orthorhombic TiPdSi<sub>2</sub> in Pmn2<sub>1</sub>, no. 31 ((001) plane strained biaxially by -4.5%, remaining dimensions unchanged) was studied in DFT (PBE), where its mean nearest-neighbour distance equals 2.460 angstrom, its shortest center-to-vertex distance in the Ti coordination polyhedron equals 2.499 angstrom and its largest Ti–ligand distance in the first coordination shell equals 3.303 angstrom.